DFT results

We ran r2SCAN shifted to the HSE06 gap on Cd₂P₆O₁₇ (space group P2₁/c) and found that its refractive index at long wavelengths is 1.56, its electronic permittivity is 2.43, its refractive index at 589 nm is 1.57, its birefringence at long wavelengths is 0.022, its birefringence at 589 nm is 0.022 and its Abbe number is 77.
We ran r2SCAN+U on Ni₆La₁₂O₂₅ (space group C222) and found that its shear modulus is 66.7 GPa, its Young's modulus is 174 GPa, its Poisson ratio is 0.30, its density is 7.01 g/cm³, its hydrostatic bulk modulus is 146 GPa and its universal anisotropy index is 0.62.
We ran r2SCAN on Hf2Co5ZnB2 (space group P4/mbm) and found that its formation energy is -0.45 eV per atom.
We ran r2SCAN+rVV10 on SnLiKCl₆ (space group P3̄1c) and found that its nearest neighbours (Sn–Cl) is 2.45 Å, its nearest neighbours (Li–Cl) is 2.54 Å and its nearest neighbours (K–Cl) is 3.08 Å.
We ran r2SCAN on Ag₃CoTi₈ (space group P4/mmm) and found that its magnetic moment is 0.05 μB per atom.
When Cu₃Rh₄Sb (space group I4/mmm) is calculated with r2SCAN, the shear modulus is 58.6 GPa, the Young's modulus is 161 GPa, the Poisson ratio is 0.37, the density is 11 g/cm³, the hydrostatic bulk modulus is 207 GPa and the universal anisotropy index is 4.4.
We ran r2SCAN+U+rVV10 on HgCu₂NaCl₆ (space group C2/c) and found that its formation energy is -0.97 eV per atom.
We ran HSE06 on Tl3AgMn2Cl9 (space group P-3m1) and found that its sizes of the largest moments within atomic spheres (Mn) is 4.28 μB and its sizes of the largest moments within atomic spheres (Ag) is 0.17 μB.
When Li2FeV(PO4)2 (space group P21/m) is calculated with r2SCAN+U shifted to the HSE06 gap, the onset of direct absorption at 1 per μm is 3.50 eV, the theoretical onset above band gap is 0.11 eV, the onset of direct absorption at 10 per μm is 3.68 eV, the direct absorption at 589 nm is 0.00 per μm and the efficiency of an ideal solar cell 0.5 μm thick by direct absorption is 1.0 %.
When MnInSn2Se5 (space group Cmc21) is calculated with r2SCAN+rVV10, the elastic constant (C11) is 78.6 GPa, the elastic constant (C12) is 15.1 GPa, the elastic constant (C13) is 23.5 GPa, the elastic constant (C22) is 26.8 GPa, the elastic constant (C23) is 11.8 GPa and the elastic constant (C33) is 35.7 GPa.
When Cu₂Ru₂La₃Ge₄ (space group Immm) is calculated with r2SCAN, the absorption of a small sphere in water (400 to 700 nm) is 15 μm²/μm³ and the absorption of a small sphere in water (700 to 1350 nm) is 6.1 μm²/μm³.
When MnV4Se8 (space group F-43m) is calculated with r2SCAN, the Curie temperature is 538 K, the mean field temperature is 1110 K, the Curie Weiss temperature is 596 K, the magnon bandwidth is 494 meV, the spin wave stiffness is 394 meV Å² and the exchange stiffness is 6.3 pJ/m.
When Co₂CdTlBr₈ (space group P1̄) is calculated with r2SCAN+U+rVV10, the magnetic moment is 0.00 μB per atom.
When Cr₃W₂Ge (space group R3̄m) is calculated with r2SCAN, the magnetisation is 0.020 T and the spin polarisation at Fermi level is 8 %.
We ran r2SCAN+U shifted to the HSE06 gap on MoY₃Na₃O₈ (space group C2/m) and found that its theoretical onset above band gap is 1.82 eV, its onset of direct absorption at 10 per μm is 4.12 eV, its direct absorption at 589 nm is 0.062 per μm and its efficiency of an ideal solar cell 0.5 μm thick by direct absorption is 1.0 %.
We ran r2SCAN+rVV10 on ThAlTlS₄ (space group P2₁/m) and found that its electrons per atom (filled shells, Tl 6s) is 1.9, its band centre from the valence band top (filled shells, Tl 6s) is -3.75 eV, its electrons per atom (filled shells, Tl 6p) is 0.8, its electrons per atom (filled shells, Al 3p) is 1.6, its electrons per atom (filled shells, Th 6d) is 2.2 and its electrons per atom (filled shells, Th 5f) is 0.6.
We ran r2SCAN+rVV10 shifted to the HSE06 gap on C₁₈H₁₀Cd₂N₄O₁₂ (space group C2/m) and found that its refractive index at long wavelengths is 2.03, its electronic permittivity is 4.10, its refractive index at 589 nm is 2.32, its birefringence at long wavelengths is 0.449, its birefringence at 589 nm is 0.792 and its onset of direct absorption at 1 per μm is 2.58 eV.
When U₂Tl₃NaTe₆ (space group C2/m) is calculated with r2SCAN+rVV10, the states at the Fermi level is 0.18 per eV per atom.
When Au₃CuCa₆ (space group P2₁/m) is calculated with r2SCAN, the electrons per atom (filled shells, Cu 3d) is 9.9, the band centre from the Fermi level (filled shells, Cu 3d) is -2.85 eV, the electrons per atom (filled shells, Au 5d) is 9.9 and the band centre from the Fermi level (filled shells, Au 5d) is -4.90 eV.
When GaZnAg₂ (space group P4/mmm) is calculated with r2SCAN, the nearest neighbours (Ag–Zn) is 2.73 Å and the nearest neighbours (Ag–Ga) is 2.80 Å.
We ran r2SCAN+rVV10 on NpTl₂CsCl₈ (space group P1̄) and found that its formation energy is -1.72 eV per atom.
We ran r2SCAN on Zn₈Ir₄Y (space group I4/mmm) and found that its volume is 15.5 Å³ per atom.
We ran HSE06 on Cd2ScTaO6 (space group P21/c) and found that its theoretical least direct gap is 4.23 eV, its theoretical band gap with spin-orbit coupling is 4.22 eV and its theoretical least direct gap with spin-orbit coupling is 4.22 eV.
When LaMgRh2Si2 (space group P-3m1) is calculated with r2SCAN, the resistivity times mean free path along worst axis is 17.5 ×10⁻¹⁶ Ω m².
When AgCoY (space group Cmcm) is calculated with r2SCAN (remark: metallic, and in good metals electrons carry most of the heat), the bulk over shear modulus is 2.55, the longitudinal sound speed is 3.94 km/s, the transverse sound speed is 2.00 km/s, the mean sound speed is 2.24 km/s, the Debye temperature is 247 K and the minimum lattice thermal conductivity is 0.61 W/(m K).
We ran r2SCAN+rVV10 on Ba2Sn3Bi2 (space group C2/m) and found that its electrons per atom (filled shells, Ba 5p) is 6.0, its band centre from the Fermi level (filled shells, Ba 5p) is -14.19 eV, its electrons per atom (filled shells, Sn 5s) is 1.7, its band centre from the Fermi level (filled shells, Sn 5s) is -7.00 eV, its electrons per atom (filled shells, Sn 5p) is 2.8 and its band centre from the Fermi level (filled shells, Sn 5p) is -2.66 eV.
When Sc4AuC3 (space group P63/mmc) is calculated with r2SCAN, the theoretical band gap with spin-orbit coupling is 0.00 eV.
We ran r2SCAN on InAuAs₂ (space group C2/m) and found that its formation energy is -0.16 eV per atom.
We ran r2SCAN shifted to the HSE06 gap on KCuH₂Se₂O₆Br (space group P2/c) and found that its refractive index at 589 nm (nearly perpendicular to the bc plane) is 1.75, its refractive index at 589 nm (along b) is 1.76 and its refractive index at 589 nm (at 7° from c) is 1.88.
When Sn₂InS₄ (space group Cmmm) is calculated with r2SCAN, the reflectance (450 nm) is 38 %, the reflectance (550 nm) is 36 %, the reflectance (633 nm) is 34 % and the reflectance (650 nm) is 33 %.
When huntite-type YCr₃B₄O₁₂ is calculated with r2SCAN+U, the field gradient Vzz (Y) is -4.20 ×10²¹ V/m², the field gradient's asymmetry (Y) is 0.00, the field gradient Vzz (Cr) is -0.92 ×10²¹ V/m², the field gradient's asymmetry (Cr) is 0.41, the quadrupole coupling size (Cr) is 3.32 MHz and the highest NQR line (Cr) is 1.71 MHz.
When AuIrBa₄I₂ (space group P2/m) is calculated with r2SCAN+rVV10, the states at the Fermi level is 0.69 per eV per atom.